First-principles data

| crystal | system | functional | remark | core-level O 1s binding-energy shift (relative to O bonded to C and Hf in gaseous Hf(OEt)4) [eV] |
|---|---|---|---|---|
| β-Si$_3$N$_4$ (0001) with surface densities of 6.0 nm⁻² for NH$_2$ and 6.0 nm⁻² for NH | O atom (bonded to C and Hf; one of 4 alike) of intact adsorbed Hf(OEt)4, at a coverage of 0.67/nm² | HSE06 ΔSCF on r2SCAN+rVV10 geometries | not checked against measurements | -1.41 |